DFT results

δ-NbN, at 7.5 GPa / optB88-vdW (remark: doubtful) / density of states within about 0.2 eV of the Fermi level 0.454 states/eV per atom
rock-salt HfN [Fm-3m] / GGA-PBEsol / lattice constant a 4.490 Å / density 14.12 g/cm³ / mean distance to the nearest neighbour 2.245 Å / shortest distance from Hf to another atom 2.245 Å [lab value: a = 4.5 Å (NaCl type), density 13.84 g/cm³ (fcc, theoretical density)]
SnSSe [Cm], -1% uniaxial strain along [010] / PBE+D3(BJ) / electron effective mass 0.34 m_e
MoSTe, two-dimensional structure, on the lattice of HfSTe / GGA-PBE (remark: doubtful) / density of states within about 0.2 eV of the Fermi level 0.656 states/eV per atom / spin polarisation near the Fermi level 53.62 % / largest spin moment on one atom 1.690 μB